Calculated properties

HfW2TiO8 (space group Immm), (001) surface, 10.3 Å film; BLYP; work function 4.71 eV
trigonal magnesium copper arsenide (MgCuAs) (space group #156), (11-20) surface plane, 4.1 Å film; LDA; computed direct gap E_g,dir 0.720 eV
(10-10)-oriented hexagonal intermetallic MoCo5 surface (space group #189), 3.8 Å film; GGA-PBEsol; specific surface energy 3.26 J/m^2
monoclinic titanium vanadium tungsten silicide (TiVWSi6) (space group #3); r²SCAN; density of states N(E) averaged over approximately E_F ± 0.4 eV 0.347 states/eV per atom